PW91 gives TaNbSe8 (P422) (remark: doubtful: it includes the strain energy of another functional's geometry) an excess enthalpy over a mechanical mixture of P4/mcc TaSe4 and P4/mcc NbSe4 of -0.851 meV atom⁻¹.